compound, symmetry, case, functional, remark, result
Ge2SiC, P-4m2, -, PBE+D3, -, "near-Fermi-level density of states (DOS, window half-width ≈ 0.2 eV) 0.047 states/eV per atom"
Heusler LiPd2Ge, Fm-3m, -3% uniaxial strain along [001], DFT (PBEsol), -, "near-Fermi-level density of states (DOS, window half-width ≈ 0.2 eV) 0.464 states/eV per atom; avg. Fermi velocity vF 6.741 10⁵ m/s; direction-averaged Drude plasma frequency 6.995 eV; unscreened plasma energy in the basal plane 7.336 eV; ħω_p,c 6.258 eV; orientation-averaged ρλ product 7.870 10⁻¹⁶ Ω m²"
ordered Ta0.5Nb0.5B, P4/mmm, with the lattice vectors of TaNbC2, DFT (PBEsol), -, "near-Fermi-level density of states (DOS, window half-width ≈ 0.2 eV) 0.187 states/eV per atom; avg. Fermi velocity vF 6.038 10⁵ m/s"
CsIn, Fd-3m, -, DFT (PBEsol), doubtful, "near-Fermi-level density of states (DOS, window half-width ≈ 0.2 eV) 0.184 states/eV per atom"
WTaAl2, P4/mmm, with the lattice vectors of TiTaAl2, DFT (PBEsol), -, "near-Fermi-level density of states (DOS, window half-width ≈ 0.2 eV) 0.631 states/eV per atom; avg. Fermi velocity vF 4.834 10⁵ m/s; direction-averaged Drude plasma frequency 6.336 eV; unscreened plasma energy in the basal plane 6.372 eV; ħω_p,c 6.264 eV; orientation-averaged ρλ product 8.234 10⁻¹⁶ Ω m²"
CsCl-type TiRu, -, +2% (110) biaxial strain, DFT (PBEsol), -, "near-Fermi-level density of states (DOS, window half-width ≈ 0.2 eV) 0.255 states/eV per atom; avg. Fermi velocity vF 7.104 10⁵ m/s; direction-averaged Drude plasma frequency 4.799 eV; orientation-averaged ρλ product 15.16 10⁻¹⁶ Ω m²; E_strained − E_unstrained 13.14 meV/atom; average in-plane stress (tensile positive) 7.310 GPa"
Ga2CS, P63/mmc, -, DFT (PBEsol), -, "near-Fermi-level density of states (DOS, window half-width ≈ 0.2 eV) 0.173 states/eV per atom; single-crystal elastic constant C11 239.2 GPa; single-crystal elastic constant C12 106.8 GPa; single-crystal elastic constant C13 59.07 GPa; single-crystal elastic constant C33 287.5 GPa; single-crystal elastic constant C44 -0.47 GPa"
white tin (Sn), -, -0.8% (001) biaxial strain, PBEsol+SOC, -, "near-Fermi-level density of states (DOS, window half-width ≈ 0.2 eV) 0.453 states/eV per atom; avg. Fermi velocity vF 12.84 10⁵ m/s"
LiGa, Fd-3m, -2% biaxial strain in the (001) plane, vdW-DF2, doubtful, "near-Fermi-level density of states (DOS, window half-width ≈ 0.2 eV) 0.202 states/eV per atom"
SbIn, Pm-3m, with the lattice vectors of RhIn, LAK, doubtful, "near-Fermi-level density of states (DOS, window half-width ≈ 0.2 eV) 0.365 states/eV per atom"
θ-TaN, -, at p = 6 GPa, DFT (PBEsol), -, "near-Fermi-level density of states (DOS, window half-width ≈ 0.2 eV) 0.035 states/eV per atom"
RuIrPtCu, P3m1, -, optB86b-vdW, -, "near-Fermi-level density of states (DOS, window half-width ≈ 0.2 eV) 1.029 states/eV per atom; avg. Fermi velocity vF 4.017 10⁵ m/s"
LuAuGe, P63mc, at 12 GPa, revPBE, -, "near-Fermi-level density of states (DOS, window half-width ≈ 0.2 eV) 0.147 states/eV per atom"
Ag, -, at p = 3 GPa, SCC-DFTB (tight binding), -, "near-Fermi-level density of states (DOS, window half-width ≈ 0.2 eV) 0.330 states/eV per atom; avg. Fermi velocity vF 11.80 10⁵ m/s"
Ti2CIn, P6_3/mmc, -, r2SCAN meta-GGA, -, "near-Fermi-level density of states (DOS, window half-width ≈ 0.2 eV) 0.291 states/eV per atom"
L12 NbIr3, -, -, DFT (PBE), -, "near-Fermi-level density of states (DOS, window half-width ≈ 0.2 eV) 0.401 states/eV per atom; avg. Fermi velocity vF 5.961 10⁵ m/s"